rhombohedral BiInSe₂ (R3m) by DSH (remark: doubtful: the k-points may have missed a band edge, or a crossing of bands) → calculated band gap Eg 0.60 eV
Pt4Zr4CN (C2/m) by PET-OMat-S (machine-learned potential) → formation energy 0.22 eV atom⁻¹